First-principles data

crystal  symmetry  functional  result
Y₆Ge₂PTe₃  C2/m, No. 12  r2SCAN+rVV10  Y 4d electron count per atom (filled states) 2.0; Ge 4s electron count per atom (filled states) 1.4; band center ε_4s − E_F of occupied Ge states -8.23 eV; Ge 4p electron count per atom (filled states) 3.3; band center ε_4p − E_F of occupied Ge states -1.77 eV; P 3p electron count per atom (filled states) 4.0
Cu₂AuInS₄  I-42m, No. 121  r²SCAN  In 5p electron count per atom (filled states) 1.6; S 3p electron count per atom (filled states) 4.7; band center ε_3p − E_F of occupied S states -3.67 eV
Tl₂PbMgO₆  R3, No. 146  r²SCAN  Pb 6p electron count per atom (filled states) 0.9; centroid of the occupied Pb 6p PDOS (E_VBM = 0) -3.14 eV; O 2p electron count per atom (filled states) 5.0; centroid of the occupied O 2p PDOS (E_VBM = 0) -1.75 eV
Pd₂AuGa₈  C2/m, No. 12  r²SCAN  Pd 4d electron count per atom (filled states) 9.2; band center ε_4d − E_F of occupied Pd states -4.09 eV; Au 5d electron count per atom (filled states) 9.5; band center ε_5d − E_F of occupied Au states -5.37 eV; Ga 4s electron count per atom (filled states) 1.1; band center ε_4s − E_F of occupied Ga states -6.36 eV
La₄CoRu₃Si₄  P-4m2, No. 115  r²SCAN  Ru 4d electron count per atom (filled states) 7.4; band center ε_4d − E_F of occupied Ru states -2.61 eV; Si 3p electron count per atom (filled states) 2.8; band center ε_3p − E_F of occupied Si states -3.04 eV
La₅Cu₂Au₅  C2/m, No. 12  r²SCAN  La 5d electron count per atom (filled states) 2.2; band center ε_5d − E_F of occupied La states -2.39 eV; La 4f electron count per atom (filled states) 0.2; band center ε_4f − E_F of occupied La states -2.26 eV; Cu 3d electron count per atom (filled states) 9.7; band center ε_3d − E_F of occupied Cu states -3.07 eV
K₃MoF₈  C2/c, No. 15  r2SCAN+U  K 3p electron count per atom (filled states) 6.0; centroid of the occupied K 3p PDOS (E_VBM = 0) -11.20 eV; Mo 4d electron count per atom (filled states) 3.1; centroid of the occupied Mo 4d PDOS (E_VBM = 0) -4.76 eV; F 2p electron count per atom (filled states) 5.6; centroid of the occupied F 2p PDOS (E_VBM = 0) -3.30 eV
La₇YAl₈O₂₄  Pm-3m, No. 221  r²SCAN  Al 3p electron count per atom (filled states) 0.6; centroid of the occupied Al 3p PDOS (E_VBM = 0) -4.06 eV; O 2p electron count per atom (filled states) 5.0; centroid of the occupied O 2p PDOS (E_VBM = 0) -2.28 eV